First-principles data

According to r²SCAN, Cs2AgClF8 (Immm) has a VB1–VB2 splitting of 0.64 eV. At the r2SCAN+rVV10 level, C11H10O2 (P-1) shows a VB1–VB2 splitting of 0.61 eV. At the r2SCAN+rVV10 level, C14H20N2O10 (P-1) shows a VB1–VB2 splitting of 1.43 eV. According to r2SCAN+rVV10, K2Bi8Se13 (C2/m) has a VB1–VB2 splitting of 0.01 eV. According to r2SCAN+rVV10, KLiGa2Br8 (R-3) has a VB1–VB2 splitting of 0.00 eV. At the r2SCAN+rVV10 level, PSF3 (thiophosphoryl fluoride) (P21/c) shows a VB1–VB2 splitting of 0.00 eV. According to r2SCAN+rVV10, C18H18O (P21) has a VB1–VB2 splitting of 0.06 eV. At the r2SCAN+rVV10 level, C14H13NO7 (P21) shows a VB1–VB2 splitting of 0.00 eV. At the r²SCAN level, Bi2Au5F21 (P-1) shows a VB1–VB2 splitting of 0.00 eV. According to r2SCAN+rVV10, NbOBr2Cl (C2) has a VB1–VB2 splitting of 0.11 eV. At the r²SCAN level, KSiBO4 (P31c) shows a VB1–VB2 splitting of 0.00 eV. According to r2SCAN+rVV10, Ba2LuInSe5 (Cmc21) has a VB1–VB2 splitting of 0.01 eV. At the r²SCAN level, CrGa3 (P42/mnm) shows a VB1–VB2 splitting of 0.27 eV. According to r²SCAN, AcOCl (actinium oxychloride) (P4/nmm) has a VB1–VB2 splitting of 0.00 eV. According to r2SCAN+rVV10, C5H5Br2N (Pca21) has a VB1–VB2 splitting of 0.00 eV. According to r2SCAN+rVV10, Sr4AsNTe (Cmcm) has a VB1–VB2 splitting of 0.00 eV.